Simulation summary

Calculations on the (0001) surface of Rh3Si2 [P-3m1] (15.1 Å film) with PBEsol yield a mean distance to the closest neighbouring atom of 2.397 Å, a slab thickness d between the centres of the outermost atoms of 13.18 Å and a minimum interatomic distance of 2.349 Å. With PBEsol, we obtain for the (11-20) surface of RhF3 [R-3c] (9.8 Å film) a mean distance to the closest neighbouring atom of 1.944 Å, a slab thickness d between the centres of the outermost atoms of 9.400 Å and a minimum interatomic distance of 1.872 Å. With PBE, we obtain for the (010) face of orthorhombic Fe3Co [Cmmm, #65] (4.0 Å thick film) a mean distance to the closest neighbouring atom of 2.394 Å, a slab thickness d between the centres of the outermost atoms of 1.974 Å and a minimum interatomic distance of 2.325 Å. With r2SCAN, we obtain for the (001) face of tetragonal CuZr2 [I4/mmm, #139] (22.1 Å thick film) a mean distance to the closest neighbouring atom of 2.837 Å, a slab thickness d between the centres of the outermost atoms of 20.05 Å and a minimum interatomic distance of 2.806 Å. Calculations on the (001) face of tetragonal LiBeAs [P4/nmm, #129] (18.2 Å thick film) with LDA yield a mean distance to the closest neighbouring atom of 2.408 Å, a slab thickness d between the centres of the outermost atoms of 16.12 Å and a minimum interatomic distance of 2.297 Å. With PBEsol, we obtain for the (001) face of monoclinic RhCo [C2/m, #12] (11.8 Å thick film) a mean distance to the closest neighbouring atom of 2.503 Å, a slab thickness d between the centres of the outermost atoms of 10.18 Å and a minimum interatomic distance of 2.455 Å. Calculations on the (010) face of monoclinic zirconium oxide [P21/c, #14] (10.4 Å thick film) with PBEsol yield a mean distance to the closest neighbouring atom of 2.027 Å, a slab thickness d between the centres of the outermost atoms of 9.402 Å and a minimum interatomic distance of 1.907 Å. With PBEsol, we obtain for the (111) face of L12 Au3Ni [Pm-3m, #221] (11.5 Å thick film) a mean distance to the closest neighbouring atom of 2.752 Å, a slab thickness d between the centres of the outermost atoms of 9.264 Å and a minimum interatomic distance of 2.695 Å. Calculations on the (0001) face of hexagonal chromium disilicide [P6422, #181] (12.6 Å thick film) with r2SCAN (remark: doubtful) yield a mean distance to the closest neighbouring atom of 2.403 Å, a slab thickness d between the centres of the outermost atoms of 10.61 Å and a minimum interatomic distance of 2.333 Å. With PBE, we obtain for the (100) face of tetragonal CsLiTeO4 [I-4, #82] (6.0 Å thick film) a mean distance to the closest neighbouring atom of 1.988 Å, a slab thickness d between the centres of the outermost atoms of 4.570 Å and a minimum interatomic distance of 1.826 Å. With PBE+D3(BJ), we obtain for a 2D sheet of hexagonal WSTe [P63mc, #186] (5 monolayers) a mean distance to the closest neighbouring atom of 2.521 Å, a height difference Δz between the highest and lowest atoms of 29.17 Å and a mean interlayer distance of 6.441 Å. Calculations on the (110) face of fcc cobalt metal (4.9 Å thick film) with PBE (remark: doubtful) yield a mean distance to the closest neighbouring atom of 2.346 Å, a slab thickness d between the centres of the outermost atoms of 3.392 Å and a minimum interatomic distance of 2.346 Å. With PBE, we obtain for the (11-20) surface of CdHgSe2 [P3m1] (8.8 Å film) a mean distance to the closest neighbouring atom of 2.637 Å, a slab thickness d between the centres of the outermost atoms of 7.025 Å and a minimum interatomic distance of 2.608 Å. With PBEsol, we obtain for the (001) surface of rock-salt HfC [Fm-3m] (6.9 Å film) a mean distance to the closest neighbouring atom of 2.263 Å, a slab thickness d between the centres of the outermost atoms of 4.605 Å and a minimum interatomic distance of 2.224 Å. With PBEsol, we obtain for the (11-20) surface of Be3CdS3Se [R3m] (9.0 Å film) a mean distance to the closest neighbouring atom of 2.144 Å, a slab thickness d between the centres of the outermost atoms of 8.775 Å and a minimum interatomic distance of 2.012 Å. With PBEsol, we obtain for a (110) surface slab of barium monotelluride (thickness ≈ 10 Å, Ca substituted for the outermost Ba) a mean distance to the closest neighbouring atom of 3.179 Å, a height difference Δz between the highest and lowest atoms of 7.128 Å and a separation between a replacement atom and the closest atom in the rest of the thin film of 3.054 Å. Calculations on the (010) face of orthorhombic RuTeSe [Pmn21, #31] (12.3 Å thick film) with PBEsol yield a mean distance to the closest neighbouring atom of 2.467 Å, a slab thickness d between the centres of the outermost atoms of 10.91 Å and a minimum interatomic distance of 2.331 Å. With PBEsol, we obtain for the (010) face of CrB-type HfNi (9.7 Å thick film) a mean distance to the closest neighbouring atom of 2.597 Å, a slab thickness d between the centres of the outermost atoms of 7.425 Å and a minimum interatomic distance of 2.574 Å. Calculations on the (010) surface of Sc3InN4 [C2/m] (4.9 Å film) with PBE yield a mean distance to the closest neighbouring atom of 2.188 Å, a slab thickness d between the centres of the outermost atoms of 3.394 Å and a minimum interatomic distance of 2.091 Å. With PBE, we obtain for the (010) face of orthorhombic WMn2B4 [Immm, #71] (6.2 Å thick film) a mean distance to the closest neighbouring atom of 1.946 Å, a slab thickness d between the centres of the outermost atoms of 4.738 Å and a minimum interatomic distance of 1.754 Å. With PBEsol, we obtain for the (110) surface of Hf2ReZn [Fm-3m] (6.9 Å film) a mean distance to the closest neighbouring atom of 2.751 Å, a slab thickness d between the centres of the outermost atoms of 4.654 Å and a minimum interatomic distance of 2.658 Å. Calculations on a (110) surface slab of TiFe (thickness ≈ 12 Å, Cr substituted for the outermost Fe) with PBEsol yield a mean distance to the closest neighbouring atom of 2.521 Å, a height difference Δz between the highest and lowest atoms of 10.39 Å and a separation between a replacement atom and the closest atom in the rest of the thin film of 2.522 Å. With PBEsol, we obtain for a (0001) surface slab of aluminium oxide (thickness ≈ 9 Å, Sc substituted for the outermost Al) a mean distance to the closest neighbouring atom of 1.847 Å, a height difference Δz between the highest and lowest atoms of 7.778 Å and a separation between a replacement atom and the closest atom in the rest of the thin film of 1.884 Å. Calculations on the (100) face of ε-Ag3Sn (4.8 Å thick film) with PBEsol yield a mean distance to the closest neighbouring atom of 2.914 Å, a slab thickness d between the centres of the outermost atoms of 2.541 Å and a minimum interatomic distance of 2.908 Å.